Compound, System, Method, Remark, Polar angle of the HfBrO(OH) flight direction upon escape from the surface [°], Lateral KE of the ejected HfBrO(OH) as it comes clear [eV], Kinetic energy of HfBrO(OH) in its center-of-mass frame as it clears the surface [eV], Slab kinetic energy as HfBrO(OH) clears the surface [eV], Maximum slab-atom displacement d_max as the HfBrO(OH) clears the surface [Å]
"hydroxylated monoclinic HfO2(001), with 7.6 bridging OH per nm², then modified (OH replaced by Br: 3.8 per nm²)", "recoil ejection of HfBr from the surface, 11.91 eV recoil along the outward surface normal applied to HfBr as a unit, bridging ligands included, 5 Hf-O and 1 Br-Hf surface bonds, Hf 2.60 Å beneath the topmost atom, 1.06 nm² supercell, T = 0 K, single MD trajectory", r2SCAN molecular dynamics, "may be off, as the trajectory didn't conserve energy well", 50, 0.58, 0.56, 3.32, 3.66